Calculated properties

At the DFT-r2SCAN level, Si on In's site next to a vacancy of In in bixbyite In2O3 in Ia-3 (charge -2, C1 symmetry) shows an average Si–O bond length over 4 bonds to the defect Si of 1.666 Å and a net integrated spin magnetization of 0 μB. At the r²SCAN+rVV10 level, the reaction I(g) → I(surface) on iridium (100) surface, bare before adsorption, with 13.6 × 10¹⁴ I atoms/cm² adsorbed (1.18 nm^2 surface supercell) (remark: this method missed its lab check; a rebuilt layer, which a real surface needn't reach) shows an average reaction energy from zero to this coverage of -2.32 eV.